Simulation summary

Task: estimate the r²SCAN+rVV10 result for acetylacetone (enol) adsorbed on a free monolayer of h-BN (coverage 0.74 per nm², intact).
Answer: shortest nonbonded distance from adsorbate O to surface B 3.04 Å